Simulation summary

tetragonal Ga1 Mo1 Ta2 (P4/mmm, #123) by r2SCAN+SOC (remark: doubtful) -> mean magnitude of the group velocity on the Fermi surface 3.598 10⁵ m/s
cubic Pt3 Rh1 (Pm3̄m, #221) by DFT (PBEsol) (remark: doubtful) -> mean magnitude of the group velocity on the Fermi surface 3.204 10⁵ m/s
ScPo (P63/mmc) by WC (remark: doubtful) -> mean magnitude of the group velocity on the Fermi surface 2.247 10⁵ m/s
tetragonal Ir2 Zn1 Zr1 (P4/mmm, #123) by DFT (PBEsol) (remark: doubtful) -> mean magnitude of the group velocity on the Fermi surface 5.670 10⁵ m/s
hcp Rh (P6₃/mmc, #194) by PBEsol+SOC (remark: doubtful) -> mean magnitude of the group velocity on the Fermi surface 3.742 10⁵ m/s
cubic Mo2 Nb1 Ru1 (F4̄3m, #216) by LAK (remark: doubtful) -> mean magnitude of the group velocity on the Fermi surface 3.380 10⁵ m/s
tetragonal Ga1 Ir2 Mg1 (P4/mmm, #123) by DFT (PBEsol) (remark: doubtful) -> mean magnitude of the group velocity on the Fermi surface 8.383 10⁵ m/s
tetragonal La1 Pd2 Sr1 (P4/mmm, #123) by GAM (remark: doubtful) -> mean magnitude of the group velocity on the Fermi surface 3.666 10⁵ m/s
rhombohedral Ba2 Co1 Ga1 (R3m, #160) by vdW-DF-cx (remark: doubtful) -> mean magnitude of the group velocity on the Fermi surface 2.308 10⁵ m/s
monoclinic ordered HgGa₀.₅Al₀.₅ (C2/m, #12) by DFT (LDA) (remark: doubtful) -> mean magnitude of the group velocity on the Fermi surface 12.05 10⁵ m/s
AuSbSn (F-43m) by DFT (r2SCAN) -> mean magnitude of the group velocity on the Fermi surface 6.583 10⁵ m/s, G_VRH 7.17 GPa, E_VRH 20.85 GPa, C11 103.0 GPa, C12 60.13 GPa, C44 2.70 GPa
hexagonal La1 Ru1 Zn1 (P6̄m2, #187) by hybrid DFT (HSE06) (remark: doubtful) -> mean magnitude of the group velocity on the Fermi surface 4.848 10⁵ m/s
tetragonal S1 Zr1 (P4/nmm, #129), (110) in-plane biaxial strain of -1.6% by HSE12s (remark: doubtful) -> mean magnitude of the group velocity on the Fermi surface 5.227 10⁵ m/s
tetragonal Au1 In1 Sc2 (P4/mmm, #123), pressure: 0.5 GPa by hybrid DFT (HSE06) (remark: doubtful) -> mean magnitude of the group velocity on the Fermi surface 6.142 10⁵ m/s
TaAgGa2 (P4/mmm) by OFR2 (remark: doubtful) -> mean magnitude of the group velocity on the Fermi surface 6.587 10⁵ m/s
Nb2MnRu (Fm-3m) by DFT (LDA) -> mean magnitude of the group velocity on the Fermi surface 3.162 10⁵ m/s
tetragonal Li1 Ru1 Zn2 (P4/mmm, #123) by hybrid DFT (HSE06) (remark: doubtful) -> mean magnitude of the group velocity on the Fermi surface 6.259 10⁵ m/s
orthorhombic Ag1 In1 Ni1 Pd1 (Pmmm, #47) by rMS-RPBEl (remark: doubtful) -> mean magnitude of the group velocity on the Fermi surface 4.656 10⁵ m/s
tetragonal Pd2 Zr1 (I4/mmm, #139), at the lattice parameters of TiPd₂ by hybrid DFT (HSE06) (remark: doubtful) -> mean magnitude of the group velocity on the Fermi surface 4.750 10⁵ m/s
orthorhombic Ir1 Ru1 (Pmmn, #59) by DFT (PBEsol) (remark: doubtful) -> mean magnitude of the group velocity on the Fermi surface 5.951 10⁵ m/s
RuAg3 (P-6m2) by WC (remark: doubtful) -> mean magnitude of the group velocity on the Fermi surface 4.471 10⁵ m/s, max. atomic spin moment ms 0.566 Bohr magnetons
rhombohedral Cu2 Li1 Sr1 (R3̄m, #166) by mBEEF -> mean magnitude of the group velocity on the Fermi surface 6.205 10⁵ m/s
Pd3Cu (I4/mmm) by r2SCAN+rVV10 -> mean magnitude of the group velocity on the Fermi surface 2.477 10⁵ m/s
Ti (P6/mmm), -1.2% uniaxial strain along [1-100] by DFT (r2SCAN) -> mean magnitude of the group velocity on the Fermi surface 2.282 10⁵ m/s, elastic strain energy 1.419 meV/atom, uniaxial stress (tension positive) -2.144 GPa